{"formula": "perovskite-type Mn4C", "case": "-3% biaxial strain in the (111) plane", "xc": "GGA-PBE", "remark": "doubtful", "density of electronic states g(E) within roughly 0.2 eV on either side of the Fermi level [states/eV per atom]": 0.796, "electron spin polarization in an energy window around EF [%]": 46.42, "maximum site-projected spin moment [μ_B]": 3.135, "E_strain [meV/atom]": 26.17, "average in-plane stress (tensile positive) [GPa]": -13.76}
{"formula": "cubic InLi", "sg": "No. 221", "xc": "DFT-LDA", "remark": "doubtful", "density of electronic states g(E) within roughly 0.2 eV on either side of the Fermi level [states/eV per atom]": 0.280}
{"formula": "rhombohedral WTaCSi", "sg": "No. 160", "case": "on the lattice of TaNbCSi", "xc": "DFT-LDA", "density of electronic states g(E) within roughly 0.2 eV on either side of the Fermi level [states/eV per atom]": 0.715, "mean carrier speed at the Fermi energy [10⁵ m/s]": 4.192}
{"formula": "orthorhombic AlY2Si2", "sg": "No. 71", "case": "+4.5% uniaxial strain along [010]", "xc": "GGA-PBEsol", "density of electronic states g(E) within roughly 0.2 eV on either side of the Fermi level [states/eV per atom]": 0.491, "E_strain [meV/atom]": 10.19, "uniaxial stress σ (positive in tension) [GPa]": 4.302}
{"formula": "L12 Pt3Sn", "sg": "Pm-3m", "xc": "DFT-LDA", "density of electronic states g(E) within roughly 0.2 eV on either side of the Fermi level [states/eV per atom]": 0.299, "mean carrier speed at the Fermi energy [10⁵ m/s]": 2.986}
{"formula": "hexagonal KGeAsCl2", "sg": "No. 187", "case": "at 1.5 GPa", "xc": "LAK", "density of electronic states g(E) within roughly 0.2 eV on either side of the Fermi level [states/eV per atom]": 0.975}
{"formula": "tetragonal AgMo", "sg": "No. 123", "case": "+2.4% biaxial strain in the (001) plane, other dimensions held", "xc": "AM05", "density of electronic states g(E) within roughly 0.2 eV on either side of the Fermi level [states/eV per atom]": 0.751, "mean carrier speed at the Fermi energy [10⁵ m/s]": 5.615, "average in-plane stress (tensile positive) [GPa]": 10.74}
{"formula": "HfTe2", "sg": "P-3m1", "case": "-1.2% uniaxial strain along [0001]", "xc": "rev-vdW-DF2", "density of electronic states g(E) within roughly 0.2 eV on either side of the Fermi level [states/eV per atom]": 0.243, "mean carrier speed at the Fermi energy [10⁵ m/s]": 4.135, "E_strain [meV/atom]": 0.466, "uniaxial stress σ (positive in tension) [GPa]": -0.431}
{"formula": "orthorhombic titanium monosilicide", "sg": "No. 65", "case": "started as Amm2", "xc": "DFT-LDA", "density of electronic states g(E) within roughly 0.2 eV on either side of the Fermi level [states/eV per atom]": 0.548, "structural energy difference relative to the Pnma form [meV/atom]": 228.7}
{"formula": "hexagonal ScBN2", "sg": "No. 187", "xc": "vdW-DF-cx", "density of electronic states g(E) within roughly 0.2 eV on either side of the Fermi level [states/eV per atom]": 0.423}
{"formula": "FeCoPdAu", "sg": "Pmmm", "xc": "revPBE", "density of electronic states g(E) within roughly 0.2 eV on either side of the Fermi level [states/eV per atom]": 0.821, "mean carrier speed at the Fermi energy [10⁵ m/s]": 3.238, "electron spin polarization in an energy window around EF [%]": -66.69, "maximum site-projected spin moment [μ_B]": 3.081}
{"formula": "ZrCrN2", "sg": "R-3m", "case": "at 6 GPa", "xc": "GGA-PBEsol", "density of electronic states g(E) within roughly 0.2 eV on either side of the Fermi level [states/eV per atom]": 0.207, "mean carrier speed at the Fermi energy [10⁵ m/s]": 6.340, "electron spin polarization in an energy window around EF [%]": -90.29, "maximum site-projected spin moment [μ_B]": 2.087}
{"formula": "MnRu3", "sg": "Pmmm", "xc": "GGA-PBEsol", "density of electronic states g(E) within roughly 0.2 eV on either side of the Fermi level [states/eV per atom]": 1.121, "mean carrier speed at the Fermi energy [10⁵ m/s]": 3.870, "electron spin polarization in an energy window around EF [%]": 6.28, "maximum site-projected spin moment [μ_B]": 1.922}
{"formula": "cubic W3Ta", "sg": "No. 225", "xc": "GGA-PBE", "density of electronic states g(E) within roughly 0.2 eV on either side of the Fermi level [states/eV per atom]": 0.396, "mean carrier speed at the Fermi energy [10⁵ m/s]": 7.556}
{"formula": "tetragonal MnCaSe3", "sg": "No. 87", "case": "+1.5% biaxial strain in the (110) plane", "xc": "GGA-PBE", "remark": "not the ground state; doubtful: the cells may differ in a second way, such as a distortion that only some of them made, so their differences needn't come from the stated change", "density of electronic states g(E) within roughly 0.2 eV on either side of the Fermi level [states/eV per atom]": 0.259, "electron spin polarization in an energy window around EF [%]": -28.24, "maximum site-projected spin moment [μ_B]": 3.206, "E_strain [meV/atom]": 1.179, "average in-plane stress (tensile positive) [GPa]": 1.363}
{"formula": "tetragonal CuZrSi2", "sg": "No. 129", "case": "-2% biaxial strain in the (001) plane", "xc": "GGA-PBE", "density of electronic states g(E) within roughly 0.2 eV on either side of the Fermi level [states/eV per atom]": 0.360}